Calculated properties

LDA gives Hf₂TiTe₆ (C2/m, #12) (remark: doubtful: it includes the strain energy of another functional's geometry) an enthalpy of formation of -0.74 eV per atom.

LDA predicts that Ge₂SnS₃ (P-3m1, #164) has an enthalpy of formation of -0.48 eV per atom.

r2SCAN gives FrAgCu₂S₂ (C2/c, #15) (C2/c order) an enthalpy of formation of -0.59 eV per atom.

PET-OMat-S (machine-learned potential) predicts that Co2PtNi (Pmmm) has an enthalpy of formation of -0.05 eV per atom.